Computed values

| Compound | Space group | System | measured | Functional | Remark | Result |
|---|---|---|---|---|---|---|
| V₄W₃TaGe₄ | I4mm | - | - | DFT-r2SCAN | - | mass density 11.59 g/cm³; mean NN distance 2.550 Å; lattice constant a 5.057 Å; unit cell dimension c 13.74 Å; average distance from Ta to its 5 nearest neighbors 2.615 Å; average distance from W to its 5 nearest neighbors 2.607 Å |
| Nd₂PSb | P4/mmm | - | - | DFT-PBEsol | not the ground state | mass density 6.582 g/cm³; mean NN distance 3.027 Å; lattice constant a 4.281 Å |
| HfSnSi₂O₇ | C2 | - | - | DFT-r2SCAN | - | mass density 5.548 g/cm³; mean NN distance 1.723 Å; lattice constant a 7.013 Å; unit-cell parameter b 8.669 Å; unit cell dimension c 4.661 Å; β (conventional cell) 100.5 ° |
| normal spinel magnesium gallium oxide | - | - | density = 5.33 g/cm³ (inverse spinel), a = 8.28 Å (spinel, polycrystal) | DFT-r2SCAN | - | mass density 5.195 g/cm³; mean NN distance 1.977 Å; lattice constant a 8.351 Å; average distance from Mg to its 4 nearest neighbors 1.968 Å |
| BiRh₂Nb₂Sb | P-4m2 | - | - | DFT-r2SCAN | - | mass density 9.803 g/cm³; mean NN distance 2.687 Å; average distance from Sb to its 4 nearest neighbors 2.639 Å; average distance from Bi to its 4 nearest neighbors 2.782 Å |
| SrAl2GaGe | Imm2 | - | - | DFT-r2SCAN | - | mass density 4.309 g/cm³; mean NN distance 2.725 Å; lattice constant a 4.368 Å; unit-cell parameter b 4.765 Å; unit cell dimension c 10.51 Å; average first-shell bond length around the Al site 2.638 Å |
| BaAl₂O₄ (barium aluminum oxide) | C2 | - | BaAl2O4 (P63): density = 3.99 g/cm³ | DFT-PBEsol | - | mass density 4.104 g/cm³; mean NN distance 1.905 Å; lattice constant a 8.979 Å; unit-cell parameter b 5.184 Å; unit cell dimension c 8.875 Å; β (conventional cell) 90.21 ° |
| Pd₂K₄Te₃Se | Cm | - | - | DFT-r2SCAN | - | mass density 4.396 g/cm³; mean NN distance 2.943 Å; lattice constant a 8.776 Å; unit-cell parameter b 10.15 Å; unit cell dimension c 7.912 Å; β (conventional cell) 117.0 ° |
| PbHf₃Ba₄O₁₂ | P4/mmm | - | - | DFT-r2SCAN | - | mass density 8.300 g/cm³; mean NN distance 2.264 Å; lattice constant a 4.203 Å; unit cell dimension c 16.81 Å; avg. NN distance at the Pb site (4 neighbors) 2.102 Å |
| Lu2Sc3AgSe8 | R3m | - | - | DFT-HSE06 | - | mass density 5.483 g/cm³; mean NN distance 2.669 Å; lattice constant a 8.032 Å; unit cell dimension c 19.91 Å; average first-shell bond length around the Lu site 2.755 Å |
| Al₃GaN₄ | R3m | - | - | DFT-r2SCAN | - | mass density 4.023 g/cm³; mean NN distance 1.895 Å; lattice constant a 3.113 Å; unit cell dimension c 30.50 Å; avg. NN distance at the N site (4 neighbors) 1.907 Å |
| Al₆P₂AsSb₃ | P3m1 | - | - | DFT-r2SCAN | - | mass density 3.646 g/cm³; mean NN distance 2.491 Å; lattice constant a 4.142 Å; unit cell dimension c 20.36 Å; avg. NN distance at the Al site (4 neighbors) 2.542 Å |
| Na₂CsSbSe₃S | Cm | - | - | DFT-r2SCAN | - | mass density 3.597 g/cm³; mean NN distance 2.674 Å; lattice constant a 9.105 Å; unit-cell parameter b 10.88 Å; unit cell dimension c 6.940 Å; β (conventional cell) 130.1 ° |
| InB₅P₃Sb₃ | P3m1 | - | - | DFT-r2SCAN | - | mass density 5.054 g/cm³; mean NN distance 2.102 Å; lattice constant a 3.374 Å; unit cell dimension c 20.89 Å; avg. NN distance at the B site (4 neighbors) 2.105 Å |
| Ga₂Zn₂ScSr | P-3m1 | - | - | DFT-r2SCAN | - | mass density 5.342 g/cm³; mean NN distance 2.732 Å; lattice constant a 4.367 Å; unit cell dimension c 7.582 Å; avg. NN distance at the Sc site (12 neighbors) 2.910 Å |
| VRu₃Ta₂N₆ | P-6m2 | - | - | DFT-r2SCAN | - | mass density 10.74 g/cm³; mean NN distance 2.073 Å; lattice constant a 2.971 Å; unit cell dimension c 16.18 Å; avg. NN distance at the Ru site (6 neighbors) 2.236 Å |
| PtCu₂Ag | P-6m2 | - | - | DFT-r2SCAN | - | mass density 12.67 g/cm³; mean NN distance 2.678 Å; lattice constant a 2.728 Å; unit cell dimension c 8.743 Å; avg. NN distance at the Pt site (12 neighbors) 2.694 Å |
| PtMoGe | P2₁/m | - | - | DFT-PBEsol | - | mass density 13.24 g/cm³; mean NN distance 2.546 Å; lattice constant a 4.150 Å; unit-cell parameter b 3.413 Å; unit cell dimension c 6.543 Å; β (conventional cell) 100.2 ° |
| Cu₅RhPt₂ | I4/mmm | - | - | DFT-r2SCAN | - | mass density 13.10 g/cm³; mean NN distance 2.602 Å; lattice constant a 5.381 Å; unit cell dimension c 7.098 Å; avg. NN distance at the Rh site (12 neighbors) 2.631 Å |
| MoW₂ZrSi₈ | Pmmm | - | - | DFT-r2SCAN | - | mass density 7.643 g/cm³; mean NN distance 2.610 Å; lattice constant a 3.231 Å; unit-cell parameter b 6.522 Å; unit cell dimension c 8.035 Å; avg. NN distance at the Zr site (10 neighbors) 2.734 Å |
| HfF4 | Fdd2 | - | HfF4 (monoclinic, C2/c): density = 7.1 g/cm³ (298 K) | DFT-PBEsol | - | mass density 5.660 g/cm³; lattice constant a 9.507 Å; avg. NN distance at the Hf site (6 neighbors) 2.026 Å |
| AlZnAu₂Li | P3m1 | - | - | DFT-r2SCAN | - | mass density 9.686 g/cm³; mean NN distance 2.545 Å; lattice constant a 4.332 Å; unit cell dimension c 5.202 Å; avg. NN distance at the Li site (12 neighbors) 2.869 Å |
| Pt₂NbS₂Se₄ | P3m1 | - | - | r2SCAN+D3(BJ) | - | mass density 7.528 g/cm³; mean NN distance 2.489 Å; lattice constant a 3.595 Å; unit cell dimension c 17.01 Å; avg. NN distance at the Nb site (6 neighbors) 2.569 Å |
| PtPdH₆ | R-3 | - | - | DFT-r2SCAN | - | mass density 7.472 g/cm³; mean NN distance 1.681 Å; lattice constant a 4.536 Å; unit cell dimension c 11.51 Å; avg. NN distance at the H site (2 neighbors) 1.698 Å |
| Ga₂S₃ (digallium trisulfide) | R-3c | - | Ga2S3 (β): density = 3.63 g/cm³ (300 K) | DFT-r2SCAN | - | mass density 4.303 g/cm³; mean NN distance 2.390 Å; lattice constant a 6.147 Å; unit cell dimension c 16.67 Å; avg. NN distance at the Ga site (6 neighbors) 2.466 Å |
| Sn₃PbSe₄ | Cmmm | - | - | DFT-r2SCAN | - | mass density 6.578 g/cm³; mean NN distance 3.011 Å; lattice constant a 8.552 Å; unit-cell parameter b 12.12 Å; unit cell dimension c 4.281 Å; average distance from Se to its 6 nearest neighbors 3.027 Å |
| L12 Ni₃Pt | - | +0.5% biaxial strain in the (001) plane | - | DFT-r2SCAN | - | mass density 12.90 g/cm³; mean NN distance 2.561 Å; shortest Pt–neighbor distance in the first coordination shell 2.561 Å; longest Pt bond length in the first coordination shell 2.574 Å; lattice strain perpendicular to the (001) planes -0.538 % |
| AgCuAu₂Ba₄As₄ | Imm2 | - | - | DFT-r2SCAN | - | mass density 7.228 g/cm³; mean NN distance 2.866 Å; lattice constant a 4.533 Å; unit-cell parameter b 18.25 Å; unit cell dimension c 7.856 Å; average distance from Cu to its 3 nearest neighbors 2.546 Å |
| Cu₂V₂TiTa₃ | Pmm2 | - | - | DFT-r2SCAN | - | mass density 11.16 g/cm³; mean NN distance 2.537 Å; lattice constant a 4.880 Å; unit-cell parameter b 5.046 Å; unit cell dimension c 4.951 Å; average distance from Ti to its 14 nearest neighbors 2.885 Å |
| Sn₄CoFe | I422 | - | - | DFT-r2SCAN | - | mass density 8.592 g/cm³; mean NN distance 2.746 Å; average distance from Fe to its 10 nearest neighbors 2.764 Å; average distance from Co to its 10 nearest neighbors 2.764 Å |
| Y₃MgN | Pm-3m | +1.5% biaxial strain in the (001) plane | - | DFT-r2SCAN | - | mass density 4.282 g/cm³; mean NN distance 2.646 Å; shortest Mg–neighbor distance in the first coordination shell 3.456 Å; longest Mg bond length in the first coordination shell 3.502 Å; lattice strain perpendicular to the (001) planes -1.180 % |
| WOI4 | I4/m | - | - | r2SCAN+rVV10 | - | mass density 6.344 g/cm³; mean NN distance 2.429 Å; lattice constant a 9.880 Å; unit cell dimension c 3.794 Å; average first-shell bond length around the I site 2.695 Å |